Calculated properties

We ran r²SCAN on SrCu9Si4 (I4/mcm) and found that its calculated bandgap energy is 0.00 eV.
When MgV₂Si₄O₁₀(OH)F (P1) is calculated with r2SCAN+U, the average volume per atom is 11.7 Å^3/atom.
When Ba₂LuBO₂N₂ (P4/mmm) is calculated with r²SCAN, the magnetization M is 0.00 Bohr magnetons per atom.
We ran r2SCAN+rVV10 on W₃TeS₅(313) surface (Cmc2₁) (remark: may be polar) and found that its surface energy σ is 1.34 J m⁻².
When Mg₃WO₆ (Ia-3) is calculated with HSE, the calculated bandgap energy is 5.03 eV.
When Ir₂PtGe₇ (I4/mmm) (compare: mixture) is calculated with LDA, the V_LDA is 16.48 Å^3/atom and the energy of formation ΔE_f (DFT-LDA) is -0.262 eV per atom.
When NaInTe₂ (I4/mcm) is calculated with r2SCAN+rVV10, the formation energy per atom is -0.73 eV per atom.
We ran r2SCAN+rVV10 on NaZn₃GaS₅ (P2₁2₁2₁) and found that its average volume per atom is 19.6 Å^3/atom.
We ran r²SCAN on the point defect Vac_C× in TiV₂C₂ (Fddd) and found that its change in net magnetic moment per vacancy is 0.00 μB.
We ran r²SCAN on Ti₄TaC₂N₃ (Immm) and found that its calculated density is 7.31 g cm⁻³, its E_hull (compound itself excluded from the hull) is 29 meV atom⁻¹, its atomization energy per atom is 7.12 eV per atom and its DOS(E_F) is 0.38 per eV per atom.
We ran r2SCAN+U+rVV10 on Rb₂TiF₆ (P-3m1) and found that its bulk modulus K is 35 GPa.
When WTeO₆ (P2₁/c) is calculated with r2SCAN+U, the calculated density is 6.98 g cm⁻³ and the E_hull (compound itself excluded from the hull) is 10 meV atom⁻¹.
When CaY₇Ge₈Te₂₄ (R3) is calculated with r2SCAN+rVV10, the calculated density is 5.37 g cm⁻³, the E_hull (compound itself excluded from the hull) is 26 meV atom⁻¹, the atomization energy per atom is 3.97 eV per atom and the DOS(E_F) is 0.31 per eV per atom.
We ran r²SCAN on Tl2HfO3 (F-43m) and found that its calculated density is 7.77 g cm⁻³, its E_hull (compound itself excluded from the hull) is 151 meV atom⁻¹ and its atomization energy per atom is 5.26 eV per atom.
We ran r2SCAN+rVV10 on Mg4As2O (I4/mmm) and found that its rigidity modulus is 55 GPa and its modulus of elasticity in tension is 137 GPa.
We ran the study of doping limits (r2SCAN+rVV10, against HSE06's band edges) on Ca3MgSe4 (Pm-3m) and found that its n-type doping limit below the CBM is -0.28 eV.
We ran r²SCAN on Mg₂GaO₂(BO₃) (Pbam) and found that its calculated density is 4.14 g cm⁻³ and its atomization energy per atom is 5.66 eV per atom.
We ran r2SCAN+rVV10 on K₅As₄ (P-1) and found that its average volume per atom is 34.3 Å^3/atom.
We ran r²SCAN on TiAl3-type TaPd₃(114) surface and found that its surface energy σ is 2.28 J m⁻².
When MgCdAlSi₂N₅ (P1) is calculated with HSE, the magnetization M is 0.00 Bohr magnetons per atom.
We ran r²SCAN on Ti₂₄O₄₇(O₂) (Amm2) and found that its calculated bandgap energy is 2.25 eV.
When Ti₅Si₃N (P6₃/mcm) is calculated with r²SCAN, the formation energy per atom is -1.10 eV per atom.
We ran r2SCANh on Bi₂PdO₄ (P4/ncc) and found that its formation energy per atom is -1.08 eV per atom.
We ran r²SCAN on Ca₄Cu₃Ga(010) surface (Pmc2₁) and found that its WF is 2.93 eV.